Simulation summary

amorphous In-Ga-Zn oxide (In:Ga:Zn = 2:1:3), O atom (bonded to 3 Zn; 3.62 Å from the defect) at an O vacancy (charge 0; the missing O was bonded to 2 In and 1 Zn; nearest metals In at 1.7 Å, In at 2.2 Å, Zn at 2.4 Å, In at 3.0 Å and In at 3.1 Å) by r2SCAN (remark: such values missed their lab check; a learned potential made the glass) → ¹⁷O C_Q 5.00 MHz, EFG asymmetry parameter η 0.51
amorphous phase of In-Ga-Zn-O with 1:3:6 cation stoichiometry, O atom (bonded to 2 Ga and 1 Zn; 3.66 Å from the defect) at an O vacancy with one H 2.3 Å away (charge -1; as H on metal; the missing O was bonded to 1 Ga and 3 Zn; the metals nearest to the vacant site are Ga at 1.5 Å, Zn at 1.7 Å, Zn at 1.7 Å, Zn at 2.6 Å and In at 3.4 Å) by LAK on r2SCAN geometries (remark: such values missed their lab check; a learned potential made the glass; metals trap two of the electrons, and in HSE06 such forms are almost never as stable as charge +1) → ¹⁷O C_Q 4.34 MHz
a-InGaO (In:Ga = 2:1), O atom (bonded to 2 In and 1 Ga; 1.84 Å from the defect) at interstitial H (charge +1; as a hydroxyl; nearest metals Ga at 2.4 Å, In at 2.6 Å, Ga at 2.7 Å, In at 2.7 Å and Ga at 2.8 Å) by r2SCAN (remark: such values missed their lab check; a learned potential made the glass) → ¹⁷O C_Q 4.31 MHz, EFG asymmetry parameter η 0.42
a-InGaO (In:Ga = 1:5), O atom (bonded to 3 Ga; 2.99 Å from the defect) at an O vacancy (charge 0; the missing O was bonded to 3 Ga; nearest metals Ga at 1.4 Å, Ga at 1.6 Å, Ga at 2.8 Å, Ga at 3.2 Å and Ga at 3.4 Å) by LAK on r2SCAN geometries (remark: such values missed their lab check; a learned potential made the glass) → ¹⁷O C_Q 6.17 MHz